First-principles data

We ran r2SCAN meta-GGA on tungsten molybdenum carbide (WMo2C3) (P-6m2) and found that its enthalpy of formation is -0.22 eV/atom.

We ran r2SCAN meta-GGA on sodium aluminum germanide (NaAlGe) (P4/nmm) (remark: doubtful: it includes the strain energy of another functional's geometry) and found that its enthalpy of formation is -0.25 eV/atom.

We ran PET-OMat-S (machine-learned potential) on ZnCd4SSe2Te2 (Cm) and found that its enthalpy of formation is -0.55 eV/atom.

We ran SevenNet-0 (machine-learned potential) on Ba2AgSb (Fm-3m) and found that its enthalpy of formation is -0.77 eV/atom.

We ran SevenNet-0 (machine-learned potential) on FePt2Hg (P4/mmm) and found that its enthalpy of formation is 0.02 eV/atom.

We ran DFT (PBEsol) on TiNbCN (R3m) and found that its enthalpy of formation is -1.21 eV/atom.

When lithium silver fluoride (Li2AgF6) (P42/mnm) is calculated with DFT (PBE) (remark: doubtful: it includes the strain energy of another functional's geometry), the enthalpy of formation is -1.85 eV/atom.

We ran PET-OMat-S (machine-learned potential) on cesium lead tin chloride (Cs2PbSnCl6) (P4/m) and found that its enthalpy of formation is -1.67 eV/atom.

When Sn2SbGaTe5 (P3m1) is calculated with PET-OMat-S (machine-learned potential) (remark: doubtful: it includes the strain energy of another functional's geometry), the enthalpy of formation is -0.21 eV/atom.

When manganese zinc selenide (MnZnSe2) (P-3m1) is calculated with MACE-MPA-0 (machine-learned potential), the enthalpy of formation is -0.41 eV/atom.

When a 2D slab of titanium tin selenide (TiSnSe4) (C2/m) (1 layer) is calculated with PBE+D3(BJ), the enthalpy of formation is -0.58 eV/atom.

We ran rSCAN on Hf3ZrSn4S16 (P2/m) (remark: doubtful: it includes the strain energy of another functional's geometry) and found that its enthalpy of formation is -1.11 eV/atom.

We ran SevenNet-l3i5+D3(BJ) (machine-learned potential) on aluminum indium oxide (AlInO3) (R32) and found that its enthalpy of formation is -2.29 eV/atom.

When Sc3Al2InN6 (Cm) is calculated with SCAN (remark: doubtful: it includes the strain energy of another functional's geometry), the enthalpy of formation is -1.47 eV/atom.

When ordered GaP0.5As0.5 (Cm) is calculated with PET-OMAD-S (machine-learned potential), the enthalpy of formation is -0.35 eV/atom.

We ran PET-MAD-S 1.6 (machine-learned potential) on a 2D slab of 1T-titanium diselenide (P-3m1) (1 layer) (remark: doubtful: it includes the strain energy of another functional's geometry) and found that its enthalpy of formation is -1.27 eV/atom.

We ran LAK on ordered Ba0.5Sr0.5Cd (Fm-3m) and found that its enthalpy of formation is -0.35 eV/atom.

We ran PET-OMat-S (machine-learned potential) on Ge2Sn4S3Se3 (P2/m) and found that its enthalpy of formation is -0.33 eV/atom.

When CsTlClI (P4mm) is calculated with r2SCAN meta-GGA (remark: doubtful: it includes the strain energy of another functional's geometry), the enthalpy of formation is -1.52 eV/atom.

We ran PBE+D3 on ordered Cd0.25Zn0.75O (R3m) (remark: doubtful: it includes the strain energy of another functional's geometry) and found that its enthalpy of formation is -1.32 eV/atom.

When the Cu-Au-Sn compound CuAuSn (I4/mmm) is calculated with DFT (PBE) (remark: doubtful: it includes the strain energy of another functional's geometry), the enthalpy of formation is -0.03 eV/atom.

We ran SevenNet-l3i5 (machine-learned potential) on Hf2GeSiO8 (I-4) and found that its enthalpy of formation is -2.85 eV/atom.

We ran DFT-LDA on Sr2Sb2BiP (Imma) (remark: doubtful: it includes the strain energy of another functional's geometry) and found that its enthalpy of formation is -0.54 eV/atom.

We ran r2SCAN meta-GGA on HfWO4 (Cmmm) (remark: doubtful: it includes the strain energy of another functional's geometry) and found that its enthalpy of formation is -2.67 eV/atom.